According to DFT (r2SCAN), orthorhombic Zr5Pd9P7 in Amm2, orthorhombic has a Pd–P nearest-neighbor distance of 2.40 Å and a Zr–P nearest-neighbor distance of 2.60 Å.

At the hybrid DFT (HSE06) level, a F-on-N substitution neighboring a Ge-on-Ga substitution in wurtzite gallium nitride in P6_3mc, hexagonal (remark: shallow levels aren't counted) shows a highest thermodynamically stable charge state of 3 e and a lowest charge at which the defect is stable of 1 e.

According to DFT (r2SCAN), a (101) slab of orthorhombic MgMn2Se3 in Immm, orthorhombic (MnSe-terminated, with MgSe beneath) has a perpendicular relaxation of the outermost selenium atoms away from the slab's central plane of 0.13 Å and a perpendicular relaxation of the outermost manganese atoms away from the slab's central plane of -0.30 Å.

According to DFT (r2SCAN), a (10-11) slab of rhombohedral Y2CS in R-3m, rhombohedral (terminated by a half-occupied layer of S, with Y beneath, from the bulk band edges) has an ionization potential (IP) of 4.01 eV.

At the r2SCAN with HSE06 band edges level, the O self-interstitial in M-holmium tantalate (growth conditions most conducive to defect formation) shows a formation energy ΔEf with the Fermi level at the center of the bandgap of 2.52 eV.

According to RPA+ on HSE06's orbitals, Ar_i migration in zincblende zinc telluride (q = 0) (remark: this method missed its lab check) has a migration energy Em for 3D transport of 0.97 eV.

At the hybrid DFT (HSE06) level, Pb on Bi's site in BiBO3 in P21/c shows a (+/−) level relative to the valence band maximum of 0.80 eV and a (+/−) level's depth below the conduction band minimum of 3.63 eV.

According to DFT (r2SCAN), a (110) slab of tetragonal MnCoAl2 in P4/mmm, tetragonal (terminated by 2 Al, with MnCo beneath) has a WF of 3.57 eV.